First-principles data

Task: estimate the r2SCAN ΔSCF on r2SCAN+rVV10 geometries result for a surface Zr atom (bonded to 7 O; 1.5 Å below the surface's top heavy atom; one of 4 alike) of hydroxylated monoclinic ZrO2(001) surface (7.5 bridging OH/nm²) (remark: its lab check passed, but had no case like this; its calibration, in a metal, may not carry over; less sure for a transition metal in a compound).
Answer: core-level Zr 3d5/2 binding energy (from the vacuum level, calibrated to one measured line) 186.75 eV